Simulation summary

At the PBEsol level, the (001) surface of Rh5Ni4 (space group I4/mmm) (3.6 Å film) shows a mean nearest-neighbor separation of 2.438 Å, an extent of the slab's atomic coordinates along the surface normal of 1.708 Å and a shortest nearest-neighbor distance of 2.401 Å. According to HSE06, a neutral Nb vacancy in NbMo7 (space group R-3m) (32-atom cell, Mo-rich) (remark: doubtful: it includes the strain energy of another functional's geometry) has an energy of formation of 3.9 eV.